| compound | symmetry | system | method | remark | E_vac − EF [eV] |
|---|---|---|---|---|---|
| SrPtAgGa2 | P4/nmm | (100) surface, 4.4 Å film | DFT-r2SCAN | - | 3.28 |
| BaSrPt(110) surface | No. 216 | 10.5 Å slab | DFT-PBEsol | - | 2.39 |
| Mg2LaZn4(100) surface | No. 139 | 6.9 Å slab | DFT-HSE06 | - | 3.98 |
| Mg2Pd3Sb | - | (11-20) slab, roughly 9 angstroms thick, using the ordered phase's crystallographic axes, outermost magnesium atoms replaced by lithium | vdW-DF2 | - | 4.55 |
| ordered In0.5Ga0.5Te | - | neutral Ga vacancy defect in a sheet, calculated in a cell of 36 atoms | DFT-PBEsol | - | 5.30 |
| BaBi3(311) surface | No. 221 | 4.6 Å slab | DFT-r2SCAN | doubtful | 2.81 |
| Zr2Ti3Ge4 | P21/c | (010) surface, 13.8 Å film | HSEsol | - | 3.33 |
| ZrNi2Al5(100) surface | No. 139 | 6.0 Å slab | DFT-PBEsol | doubtful: the k-mesh, or the interpolation on it, may be too coarse | 4.45 |
| Mo3Ru5(11-20) surface | No. 187 | 6.8 Å slab | DFT-PBEsol | - | 4.32 |
| ordered Mg0.2Zn0.8Rh(110) surface | No. 123 | 8.5 Å slab | DFT-r2SCAN | - | 4.69 |
| Fe4Pt3Pd2(001) surface | No. 12 | 15.3 Å slab | vdW-DF-C09 | - | 4.86 |
| Ag2In3Bi | Fmm2 | (110) surface, 4.9 Å film | DFT-PBEsol | - | 4.40 |
| ordered Ta0.5Nb0.5W(110) surface | No. 225 | 11.3 Å slab | MS1 | - | 4.67 |
| PtNi2Cu3 | P3m1 | (11-20) surface, 7.8 Å film | HISS | doubtful | 4.30 |
| hexagonal zirconium monoxide(10-10) surface | - | 12.1 Å slab | DFT-HSE06 | - | 3.67 |
| AlNbC2 | R-3m | (11-20) surface, 9.3 Å film | DFT (LDA) | - | 4.65 |